Calculated properties

Within r2SCAN, a (100) slab of orthorhombic Ba3AgCdS3F3 (Pmm2) is found to have a surface energy γ of 0.8 J/m2.